crystal & space group & method & result \\
\hline
MgZn5S2Se2Te2 & No. 5 & r2SCAN meta-GGA & E_f -0.87 eV per atom \\
RbLiH2I4 & No. 23 & DFT (PBEsol) & electron band mass 0.34 m0 \\
K2TaNbO6 & Imm2 & MACE-MPA-0 (machine-learned potential) & E_f -2.71 eV per atom \\
MgTaIr2 & No. 123 & LAK & E_f -0.69 eV per atom \\
MoCu3 & No. 25 & r2SCAN meta-GGA & E_f 0.28 eV per atom \\
In2Ga2Al2Sb5As & No. 1 & GW (G0W0@HSE06) & calculated band gap 1.02 eV \\
VWAgPt & No. 47 & revTPSS & cell volume per atom 14.8 Å3/atom \\
DyYTi4Co4 & No. 65 & MACE-MPA-0 (machine-learned potential) & E_f -0.32 eV per atom \\